Simulation summary

Calculations on SnSi5 (P-3m1, no. 164) with r²SCAN yield a density of 3.33 g/cm³, an energy above competing phases of 54 meV/atom, a cohesive energy of 4.38 eV/atom and a states at Fermi level of 0.09 per eV per atom.